{"formula": "NH₂/NH-terminated a-Si₃N₄ (4.3 and 4.3 nm⁻², respectively) versus OH-terminated a-SiO₂ (4.1 nm⁻²)", "case": "initial uptake of dicarbonyl(cyclopentadienyl)(ethyl)ruthenium with no inhibitor, precursor supplied at 10 Pa", "xc": "transition-state theory on optB88-vdW//r²SCAN+rVV10 (no better than guessing on published processes)", "remark": "r2SCAN+rVV10 missed its lab check on sticking probabilities; first steps on ideal surfaces, not a film's selectivity; one patch of a glass that a learned potential made; the limits are for a further step that takes 1 s or no time; the slab has a lower form; this approach missed its lab check on selectivity; uptake on SiO2 is rough", "lower limit of log10 of the uptake rate on Si₃N₄ over that on SiO₂ at 250 °C": -7.9, "lower limit of log10 of the uptake rate on Si₃N₄ over that on SiO₂ at 350 °C": -6.7, "upper end of the estimated range of log10 of the Si₃N₄-to-SiO₂ uptake rate ratio at 250 °C": -6.1, "upper end of the estimated range of log10 of the Si₃N₄-to-SiO₂ uptake rate ratio at 350 °C": -5.4}